[DFT-r2SCAN] CsCdAsO4 (P21/m), (001) surface: VBM depth below vacuum = 4.57 eV
[r²SCAN+rVV10] Cd(OH)Cl (P63mc), (10-10) surface: VBM depth below vacuum = 7.28 eV
[DFT-r2SCAN] CdSnAsP (Cc), (010) surface: VBM depth below vacuum = 5.33 eV
[r²SCAN+rVV10] tetragonal InAs (indium arsenide) (P42/mnm), (100) surface: VBM depth below vacuum = 5.24 eV [measured: InAs (F-43m): ionisation energy = 5.31 eV (photothreshold)]
[DFT-r2SCAN] triclinic Sr4ZrN4 (strontium zirconium nitride) (P-1), (011) surface: VBM depth below vacuum = 1.92 eV
[r²SCAN+rVV10] CsNdMnS3 (Cmcm), (010) surface (remark: 4f levels left out): VBM depth below vacuum = 2.94 eV
[r²SCAN+rVV10] orthorhombic BaMgTe2 (barium magnesium telluride) (Pnma), (103) surface: VBM depth below vacuum = 4.81 eV
[r²SCAN+U] trigonal NiTiTeO6 (P-31c), (0001) surface: VBM depth below vacuum = 7.26 eV